DFT results

r2SCAN predicts that Li on Ga's site in wurtzite GaN (P63mc) (in its lowest form at each charge) (remark: not checked against measurements) has a P_min (q = 0), lowest principal value of the elastic dipole tensor Pij (P > 0 for expansion) of 0.1 eV, a middle principal value of the elastic dipole tensor Pij at q = 0 (positive = expands the crystal) of 0.8 eV and a maximum eigenvalue of the elastic dipole tensor Pij for q = 0 (positive = expansive) of 5.2 eV.
ωB97X-D3(BJ) predicts that gaseous FeOCl⁻ (quintet, anion of: chlorooxoiron) has a charge on the Fe atom from Hirshfeld population analysis (HPA) of 0.11 e, a charge on the O atom from Hirshfeld population analysis (HPA) of -0.65 e, a charge on the Cl atom from Hirshfeld population analysis (HPA) of -0.46 e, a Fe Hirshfeld spin population of 3.55, an O Hirshfeld spin population of 0.36 and a Cl Hirshfeld spin population of 0.08.
optB86b-vdW gives single-layer H-MoTe2 capped with an antiparallel SnS2 monolayer in the AbA BaC arrangement (sites labeled bottom to top, uppercase for anions and lowercase for cations, strained to the same lattice parameter) (remark: not checked against measurements; rough, as the gap is nearly or fully closed) a VBM relative to the vacuum level above of -5.357 eV and an E_CBM w.r.t. the vacuum above the top surface of -5.277 eV.
a collision-limit estimate on PBE0-D3(BJ) predicts that the gas-phase reaction FeF → Fe + F (remark: not checked against measurements; a ground state's spin is unsure) has a log10 k∞ (s⁻¹), upper bound, 200 °C of -36.1, a log10 k∞ (s⁻¹), upper bound, 300 °C of -27.1 and a log10 k∞ (s⁻¹), upper bound, 400 °C of -20.8.
r2SCAN+rVV10 with HSE06 band edges predicts that Li_Ge in α-germanium telluride (R3m) (remark: this method missed its lab check) has a most positive stable charge of 0.00 e and a lowest stable defect charge state of -1 e.
ωB97M-V//ωB97X-D3(BJ) predicts that gaseous ZnBrI (name: bromoiodozinc) has an I 5p AO contribution to the ionized MO (vertical ionization) of 96 % and a root-mean-square radius of the orbital emptied on vertical ionisation of 1.7 Å.
r2SCAN on r2SCAN+rVV10 geometries gives one triplet O2 molecule in hydrogenated amorphous silicon carbon nitride (SiCN:H) with 21 at.% H (model composition Si46N32C26H28) (most stable site in a single supercell, center 2.54 Å from the nearest unperturbed host atom, shortest guest–host distance d(O–H) = 2.47 Å) (remark: not checked against measurements; the glass is a bond-switching model; the search can miss sites where the gas takes an electron or reacts; for the intact gas, which may also react with the glass) an incorporation energy relative to the isolated gas species (negative if bound) of -0.10 eV.
binary-encounter-Bethe (BEB) theory on Hartree-Fock orbitals with an ωB97M-V threshold predicts that gaseous Mo(C2H4)(CO) (name: carbonyl(ethylene)molybdenum) (remark: not checked against measurements; Hartree-Fock's electronic state may differ from DFT's; a ground state's spin is unsure) has a total cross section for ionization by electron impact at 8 eV of 0.205 Å², a total cross section for ionization by electron impact at 10 eV of 0.886 Å², a total cross section for ionization by electron impact at 12 eV of 1.99 Å², a total cross section for ionization by electron impact at 15 eV of 3.65 Å², a total cross section for ionization by electron impact at 20 eV of 6.35 Å² and a total cross section for ionization by electron impact at 30 eV of 10.3 Å².
harmonic transition-state theory on RPBE//rev-vdW-DF2 gives the reaction Al(CH3)* + H* → Al* + CH4* on Mo(110) (remark: only an estimate, as no saddle converged) a log10 of the forward reaction rate per site in s⁻¹ at unit coverages and 200 °C of -7.3, a log10 of the forward reaction rate per site in s⁻¹ at unit coverages and 300 °C of -4.1, a log10 of the forward reaction rate per site in s⁻¹ at unit coverages and 400 °C of -1.9 and a log10 of the reverse rate constant in s⁻¹ at 300 °C, per site at unit coverages of 0.7.
scalar-relativistic MP2 gives an isolated pair of neutral Cs and Pt atoms (lowest electronic state found, relative to the separate atoms) (remark: not checked against measurements; lacks spin-orbit coupling, which matters here) a potential energy of interaction with the atoms 2 Å apart of -0.244 eV, a potential energy of interaction with the atoms 2.2 Å apart of -2.331 eV and a potential energy of interaction with the atoms 2.4 Å apart of -2.890 eV.
CCSD(T)//ωB97X-D3(BJ) predicts that the gas-phase dissociative electron attachment e⁻ + MoO2EtCl → MoO2Et⁻ (rearranged) + Cl (remark: not checked against measurements; some of this molecule's thresholds have a large triples correction) has a minimum energy thermochemically required for the reaction at 0 K of 1.56 eV.
ωB97X-D3(BJ) predicts that gaseous SiBrI (name: bromoiodosilylene) has a zero-point energy of 0.056 eV.